Within r2SCAN+rVV10, the (011) surface of Nb2CuSi2 [Immm] is found to have a surface energy γ of 2.3 J m-2.

Within r2SCAN+rVV10, the (21-31) surface of Ho2FeAl3 [R-3m] is found to have a surface energy γ of 1.7 J m-2.

The (111) surface plane of Cd2Sn2Sb3P [C2, no. 5] was studied in DFT (r2SCAN), where its surface energy γ equals 0.4 J m-2.

Within DFT (r2SCAN), the (11-26) surface plane of Li3BiS3 [R-3, no. 148] is found to have a surface energy γ of 0.4 J m-2.